DFT (r2SCAN) gives Na₄AlSnSi₂O₈(PO₄) in No. 9 (spin-paired calculation) a volume of 12 Å³/atom.